Crystal; Space group; Functional; CBM effective mass [m0]
RbLiI2; Immm; AK13; 0.69
In2Se2S; Cm; r²SCAN+rVV10; 0.14
Y2S2Se; Immm; DFT (PBEsol); 0.42
Cd4SnS2Te3; R3m; PBEsol+D3(BJ); 0.14